Computed values

| crystal | symmetry | theory | lightness in the CIE L*a*b* color space | colour parameter a* | b* | colour coordinate C* (CIELAB) |
|---|---|---|---|---|---|---|
| Sr3Ni4Cu4 | I-43m | r²SCAN | 79 | 3 | -1 | 3 |
| Ti₂NbGa₃ intermetallic | Cmmm | r²SCAN | 75 | 1 | 2 | 2 |
| Sc₂TiAl intermetallic | P4/mmm | r²SCAN | 78 | 3 | 6 | 7 |
| Pt₃B (platinum boride) | Imm2 | r²SCAN | 81 | 1 | 8 | 8 |